Crystal  Space group  Case  Theory  Remark  Result
Sr2CuGaO3S  P4/nmm, no. 129  Sn-on-Ga substitution (SnGa), 25% Sn  hybrid DFT (HSE06)  -  calculated gap between filled and empty levels 0.000 eV
SrCu2B2O6  I4/mcm, no. 140  -  hybrid DFT (HSE06)  not the ground state  calculated gap between filled and empty levels 3.357 eV; largest spin moment on one atom 0.735 μB